{"formula": "clean TiN(100)", "case": "reaction AlH3(NMe3) → AlH3* + NMe3* (AlH3(NMe3) = trihydrido(trimethylamine)aluminium) at a full inhibitor layer of butanethiol (bound by BuSH → C4H9S* + ½ H2; 5.6 per nm²), 1.78 nm² surface unit cell", "xc": "optB88-vdW//r2SCAN+rVV10", "remark": "not checked against measurements; from a constrained structure, not a true saddle; the inhibitors move aside, over an unknown barrier; the reference layer relaxed to a lower form", "transition-state energy (relative to the separated reactants) [eV]": 4.39, "activation barrier (from the adsorbed state) [eV]": 4.79, "shift of the transition-state energy by the inhibitor (inhibited less uninhibited surface, each at its best site) [eV]": 5.80}
{"formula": "bare tungsten(110)", "case": "reaction Mo(NMe2)4 → C8H23MoN4* + H* (by C-H scission; Mo(NMe2)4 = tetrakis(dimethylamido)molybdenum) at a full inhibitor layer of aniline (bound by aniline → C6H6N* + ½ H2; 2.7 per nm²), 1.48 nm² surface unit cell, gas-phase pressure of 10 Pa", "xc": "transition-state theory on optB88-vdW//r2SCAN+rVV10", "remark": "not checked against measurements; the inhibitors move aside, over an unknown barrier; with estimated vibrations", "Arrhenius activation energy of the reaction from the adsorbed state (250 °C) [eV]": 0.96, "log10 of the rate constant of the reaction from the adsorbed state in s⁻¹ (250 °C)": -0.6, "log10 of the reverse rate constant in s⁻¹ (250 °C)": 7.3, "log10 of the reaction probability per collision (250 °C)": -10.8}
{"formula": "a-TiO2 at 4.1 OH nm⁻² with surface-bound O-Mo(PhEt)(PhEt·H)* from the bis(ethylbenzene)molybdenum + O-H* step that moves H onto a PhEt ring", "case": "reaction Mo(PhEt)(PhEt·H)* + H2 → MoH(PhEt)* + PhEt·H2, 1.46 nm² surface unit cell", "xc": "HSE06-D3(BJ)//r2SCAN+rVV10", "remark": "not checked against measurements; one patch of a glass that a learned potential made; other bonds change too; the precursor's own reaction is doubtful", "reaction energy (from the separated reactants to the adsorbed products) [eV]": 0.43, "reaction energy (from the separated reactants to the separated products) [eV]": 1.38, "desorption energy of the gaseous product [eV]": 0.95}
{"formula": "amorphous HfO2 with 6.7×10¹⁴ OH/cm²", "case": "reaction Hf(NEtMe)4 → HfC12H32N4(H)* (in which the surface's O-H bond parts, with what it took from the surface in brackets; Hf(NEtMe)4 = tetrakis(ethylmethylamido)hafnium) at a full inhibitor layer of bis(dimethylamino)dimethylsilane (bound by SiMe2(NMe2)2 + H* → SiC4H12N* + C2H7N; 1.7 per nm²), 1.19 nm² surface unit cell, gas-phase pressure of 10 Pa", "xc": "transition-state theory on HSE06-D3(BJ)//r2SCAN+rVV10", "remark": "not checked against measurements; one patch of a glass that a learned potential made; with estimated vibrations", "log10 of the rate constant of the reaction from the adsorbed state in s⁻¹ (250 °C)": 6.2, "log10 of the forward rate per site in s⁻¹, ignoring the reverse reaction (250 °C)": -0.3}
{"formula": "bare molybdenum(110)", "case": "reaction [C7H15F3NSi]* + MoCl5 → Cl* + [C7H15F3NSi]MoCl4* at a full inhibitor layer of (dimethylamino)dimethyl(3,3,3-trifluoropropyl)silane (bound by SiMe2(C2H4CF3)(NMe2) → SiC7H15NF3* + ½ H2; 2.0 per nm²), 1.54 nm² surface unit cell, gas-phase pressure of 10 Pa", "xc": "transition-state theory on r2SCAN+rVV10", "remark": "not checked against measurements; from a constrained structure, not a true saddle; the adsorbed precursor is ionized, so this holds only at about one per cell; the top may be a constrained point on the way into the layer; with estimated vibrations", "log10 of the net rate per site in s⁻¹, ignoring competing reactions (250 °C)": 4.1, "log10 of the net rate per site in s⁻¹, ignoring competing reactions (400 °C)": 4.1, "log10 of the net rate per site in s⁻¹, ignoring competing reactions (550 °C)": 4.0}
{"formula": "bare Cu(111)", "case": "reaction TiBr4 → TiBr3* + Br* at a full inhibitor layer of aniline (bound by aniline → C6H6N* + ½ H2; 5.4 per nm²), 1.48 nm² cell", "xc": "rev-vdW-DF2//r2SCAN+rVV10", "remark": "not checked against measurements; a surface atom is drawn up, over an unknown barrier; includes a rearrangement of the surface; the inhibitors move aside, over an unknown barrier", "reaction energy (from the separated reactants to the adsorbed products) [eV]": 0.29}
{"formula": "amorphous SiO2 with 4.1×10¹⁴ OH/cm²", "case": "reaction O-[C10H23Si]* + Hf(NMe2)4 → O-Hf(NMe2)3* + [C10H23Si]NMe2 (Hf(NMe2)4 = tetrakis(dimethylamido)hafnium) at a full inhibitor layer of (dimethylamino)dimethyl(octyl)silane (bound by SiMe2(nOct)(NMe2) + H* → SiC10H23* + C2H7N; 2.8 per nm²), less one molecule per cell,, 1.45 nm² surface unit cell", "xc": "rev-vdW-DF2//r2SCAN+rVV10", "remark": "not checked against measurements; a higher saddle may lie on the way; an unconfirmed saddle; one patch of a glass that a learned potential made; the reference layer relaxed to a lower form; the slab has a lower form", "transition-state energy (relative to the separated reactants) [eV]": 1.76, "activation barrier (from the adsorbed state) [eV]": 2.52}
{"formula": "bare rhodium(111)", "case": "full inhibitor layer of butanethiol (bound by BuSH → C4H9S* + ½ H2), supercell area 0.99 nm², surface density 7.0 molecules per nm²", "xc": "rev-vdW-DF2//r2SCAN+rVV10", "remark": "r2SCAN+rVV10 missed its lab check on layers' densities and losses; its electronic state is in doubt", "mean reaction energy per molecule [eV]": -1.64}
{"formula": "bare NiSi(010) surface, indexed in Pnma with b as the shortest axis", "case": "reaction Hf(NMe2)4 → Hf(NMe2)3* + NMe2* (Hf(NMe2)4 = tetrakis(dimethylamido)hafnium) at a full inhibitor layer of butanethiol (bound by BuSH → C4H9S* + H*; 4.4 per nm²), 1.13 nm² surface unit cell, gas-phase pressure of 10 Pa", "xc": "transition-state theory on r2SCAN+rVV10", "remark": "not checked against measurements; crowded by its periodic images; from a constrained structure, not a true saddle; the slab has a lower form; with estimated vibrations", "log10 of the prefactor of the reaction from the adsorbed state in s⁻¹ (250 °C)": 8.2, "log10 of the rate constant of the reaction from the adsorbed state in s⁻¹ (250 °C)": -38.4}
{"formula": "disordered RuO2 layer on Ru(0001), with 3.8 OH per nm² (a model of ruthenium's native oxide)", "case": "reaction [C4H11O3P]* + Ru(tmm)(CO)3 → [C4H11O3P]Ru(tmm)(CO)2* + CO (Ru(tmm)(CO)3 = tricarbonyl(trimethylenemethane)ruthenium) at a full inhibitor layer of butylphosphonic acid (bound by BuPO3H2 + OH* → PC4H10O3* + H2O; 3.8 per nm²), less one molecule per cell,, 1.57 nm² surface unit cell, gas-phase pressure of 10 Pa", "xc": "transition-state theory on rev-vdW-DF2//r2SCAN+rVV10", "remark": "not checked against measurements; an unconfirmed saddle; its electronic state is in doubt; one patch of a glass that a learned potential made; the reference layer relaxed to a lower form; with estimated vibrations", "Arrhenius activation energy of the reaction from the adsorbed state (250 °C) [eV]": 1.83, "log10 of the rate constant of the reaction from the adsorbed state in s⁻¹ (250 °C)": -5.2, "log10 of the reverse rate constant in s⁻¹ (250 °C)": 8.3, "log10 of the reaction probability per collision (250 °C)": -19.0}
{"formula": "bare Ru(10-10)", "case": "inhibitor layer of (dimethylamino)trimethylsilane (bound by SiMe3(NMe2) → SiC5H14N* + ½ H2), 0.92 nm² cell", "xc": "optB88-vdW//r2SCAN+rVV10", "remark": "r2SCAN+rVV10 missed its lab check on layers' densities and losses; its electronic state is in doubt", "saturation coverage (until sites run out or further molecules gain over 1.3 eV less than the first) [molecules per nm²]": 2.2}
{"formula": "hydroxylated (0001) surface of wurtzite ZnO with 5.6 bridging OH groups per nm²", "case": "reaction SiMe3(NMe2) → SiMe3* + NMe2* (SiMe3(NMe2) = (dimethylamino)trimethylsilane), 1.08 nm² surface unit cell, gas-phase pressure of 10 Pa", "xc": "transition-state theory on rev-vdW-DF2//r2SCAN+rVV10", "remark": "this method missed its lab check on sticking probabilities; a lower path may exist; an unconfirmed saddle; includes a rearrangement of the surface; the polar slab has an unscreened field; the saddle may be that of another motion; with estimated vibrations", "Arrhenius activation energy of the reaction from the adsorbed state (250 °C) [eV]": 0.52, "log10 of the rate constant of the reaction from the adsorbed state in s⁻¹ (250 °C)": 6.7, "log10 of the forward rate per site in s⁻¹, ignoring the reverse reaction (250 °C)": -3.1}
{"formula": "hydroxylated monoclinic ZrO2(-111), with 4.5 bridging OH per nm²", "case": "reaction C2H5O* + H2O → EtOH + OH* at a full inhibitor layer of ethanol (bound by EtOH + OH* → C2H5O* + H2O; 4.5 per nm²), 1.33 nm² cell, gas at 10 Pa", "xc": "transition-state theory on ωB97M-V//r2SCAN+rVV10", "remark": "r2SCAN+rVV10 missed its lab check on layers' densities and losses; a lower path may exist; other bonds change too", "log10 of the net rate per site in s⁻¹, ignoring competing reactions (150 °C)": -0.2, "log10 of the net rate per site in s⁻¹, ignoring competing reactions (250 °C)": 2.1, "log10 of the net rate per site in s⁻¹, ignoring competing reactions (350 °C)": 2.3, "log10 of the net rate per site in s⁻¹, ignoring competing reactions (450 °C)": 2.2}
{"formula": "wurtzite CoO(0001) with 5.7 bridging OH per nm² (a model of cobalt's native oxide), carrying the product of MoO2Cl2 → MoO2Cl* + Cl*", "case": "reaction MoO2Cl* + H2 → MoHO2* + HCl, 1.40 nm² cell, gas at 10 Pa", "xc": "transition-state theory on optB88-vdW//r2SCAN+rVV10", "remark": "not checked against measurements; this method nearly closes the oxide's gap", "Arrhenius activation energy of the reaction from the adsorbed state (250 °C) [eV]": 1.28, "log10 of the rate constant of the reaction from the adsorbed state in s⁻¹ (250 °C)": -2.1, "log10 of the reverse rate constant in s⁻¹ (250 °C)": 10.9, "log10 of the reaction probability per collision (250 °C)": -15.0}
{"formula": "a-Si3N4 with 4.3 NH2/nm² and 4.3 NH/nm²", "case": "(cyclopentadienyl)tris(dimethylamido)hafnium adsorbed on a full inhibitor layer of octylphosphonic acid (bound by OctPO3H2 + NH2* → PC8H18O3* + NH3; 4.3 per nm²), 1.16 nm² surface unit cell, gas-phase pressure of 10 Pa", "xc": "transition-state theory on optB88-vdW//r2SCAN+rVV10", "remark": "not checked against measurements; one patch of a glass that a learned potential made; the slab has a lower form; with estimated vibrations", "log10 of the equilibrium fractional coverage by the intact molecule, ignoring reactions (250 °C)": -7.6}
{"formula": "clean c-TaN(100), distorted", "case": "reaction MoO2Cl2 → MoO2Cl* + Cl* at a full inhibitor layer of (dimethylamino)trimethylsilane (bound by SiMe3(NMe2) → SiC5H14N* + ½ H2; 1.9 per nm²), 1.54 nm² surface unit cell, gas-phase pressure of 10 Pa", "xc": "transition-state theory on r2SCAN+rVV10", "remark": "not checked against measurements; an unconfirmed saddle; its electronic state is in doubt; the ideal slab's distortion is peculiar to this cell; the product can fall back, so it assumes a further step that takes 1 s; with estimated vibrations", "log10 of the net rate per site in s⁻¹, ignoring competing reactions (250 °C)": 3.7, "log10 of the net rate per site in s⁻¹, ignoring competing reactions (400 °C)": 3.1, "log10 of the net rate per site in s⁻¹, ignoring competing reactions (550 °C)": 2.7}
{"formula": "native oxide of molybdenum, modeled as amorphous MoO3 with 4.1 OH per nm²", "case": "MoCl5 adsorbed on a full inhibitor layer of butylphosphonic acid (bound by BuPO3H2 + OH* → PC4H10O3* + H2O; 3.4 per nm²), less one molecule per cell,, 1.46 nm² surface unit cell", "xc": "transition-state theory on optB88-vdW//r2SCAN+rVV10", "remark": "not checked against measurements; one patch of a glass that a learned potential made; the reference layer relaxed to a lower form; with estimated vibrations", "Arrhenius activation energy of molecular desorption (400 °C) [eV]": 1.06, "log10 of the rate constant of molecular desorption in s⁻¹ (250 °C)": 7.1, "log10 of the rate constant of molecular desorption in s⁻¹ (400 °C)": 9.4, "log10 of the rate constant of molecular desorption in s⁻¹ (550 °C)": 10.8}
{"formula": "bare platinum(111)", "case": "reaction C4H10O3P* → C4H9O3P + H* at a full inhibitor layer of butylphosphonic acid (bound by BuPO3H2 → PC4H10O3* + ½ H2; 4.8 per nm²), 1.67 nm² surface unit cell", "xc": "transition-state theory on r2SCAN+rVV10", "remark": "this method missed its lab check on layers' densities and losses; faster ways of decomposing weren't searched; other bonds change too; the reference surface relaxed to a lower form", "log10 of the net rate per site in s⁻¹, ignoring competing reactions (150 °C)": -14.7, "log10 of the net rate per site in s⁻¹, ignoring competing reactions (250 °C)": -7.7, "log10 of the net rate per site in s⁻¹, ignoring competing reactions (350 °C)": -3.0, "log10 of the net rate per site in s⁻¹, ignoring competing reactions (450 °C)": 0.3}
{"formula": "clean C54-TiSi2(001) surface", "case": "reaction Hf(MeCp)2Me2 → Hf(MeCp)2Me* + Me* (Hf(MeCp)2Me2 = dimethylbis(methylcyclopentadienyl)hafnium), 1.57 nm² surface unit cell, gas-phase pressure of 10 Pa", "xc": "transition-state theory on r2SCAN+rVV10", "remark": "this method missed its lab check on sticking probabilities; includes a rearrangement of the surface; other bonds change too; the product can fall back, so it assumes a further step that takes 1 s; the saddle may be that of another motion; the slab has a lower form", "log10 of the net rate per site in s⁻¹, ignoring competing reactions (150 °C)": 2.6, "log10 of the net rate per site in s⁻¹, ignoring competing reactions (250 °C)": 2.0, "log10 of the net rate per site in s⁻¹, ignoring competing reactions (350 °C)": 0.8, "log10 of the net rate per site in s⁻¹, ignoring competing reactions (450 °C)": -1.3}
{"formula": "amorphous Al2O3 with 7.2 OH per nm²", "case": "reaction MoCl5 → MoCl4* + Cl* at a full inhibitor layer of phenylphosphonic acid (bound by PhPO3H2 + OH* → PC6H6O3* + H2O; 3.6 per nm²), less one molecule per cell,, 1.11 nm² cell, gas at 10 Pa", "xc": "transition-state theory on HSE06-D3(BJ)//r2SCAN+rVV10", "remark": "not checked against measurements; an unconfirmed saddle; one patch of a glass that a learned potential made; the reference layer relaxed to a lower form; the slab has a lower form; with estimated vibrations", "log10 of the rate constant of the reaction from the adsorbed state in s⁻¹ (400 °C)": -3.3}
{"formula": "Cu2O(100) with 5.6 bridging OH per nm² (a model of copper's native oxide), carrying the product of O-H* + MoO2Br2 → O-MoO2Br* + HBr", "case": "reaction MoO2Br* + H2 → MoHO2* + HBr, 1.43 nm² surface unit cell, gas-phase pressure of 10 Pa", "xc": "transition-state theory on rev-vdW-DF2//r2SCAN+rVV10", "remark": "not checked against measurements", "log10 of the net rate per site in s⁻¹, ignoring competing reactions (150 °C)": -13.5, "log10 of the net rate per site in s⁻¹, ignoring competing reactions (250 °C)": -10.4, "log10 of the net rate per site in s⁻¹, ignoring competing reactions (350 °C)": -8.3, "log10 of the net rate per site in s⁻¹, ignoring competing reactions (450 °C)": -6.8}
{"formula": "clean Cu(111) vs. a-Si3N4, σ(NH2) = 4.3 nm⁻², σ(NH) = 4.3 nm⁻²", "case": "initial uptake of bis(acetylacetonato)dioxomolybdenum with no inhibitor, P_prec = 10 Pa", "xc": "transition-state theory on rev-vdW-DF2//r2SCAN+rVV10 (no better than guessing on published processes)", "remark": "this method missed its lab check on sticking probabilities; first steps on ideal surfaces, not a film's selectivity; one patch of a glass that a learned potential made; the limits are for a further step that takes 1 s or no time; the slab has a lower form; this approach missed its lab check on selectivity; uptake on Cu(111) may be too high; uptake on Si3N4 may be too low", "lower limit of log10 of the uptake rate on Cu(111) over that on Si3N4 (150 °C)": 1.4, "upper limit of log10 of the uptake rate on Cu(111) over that on Si3N4 (150 °C)": 3.0}
{"formula": "Si(100)-(2×1) surface with one OH and one H per dimer and all OH groups aligned on one side of the row", "case": "RuO4 adsorbed, 1.18 nm² surface unit cell", "xc": "r2SCAN+rVV10", "remark": "a lower, reacted state exists; an electron probably moves on adsorption", "change in the cell's dipole moment on adsorption (positive if its positive end points outward) [e Å]": -0.70, "zero-point correction to the adsorption energy [eV]": 0.01, "harmonic entropy of adsorption (250 °C, 1 bar) [J/(mol K)]": -155}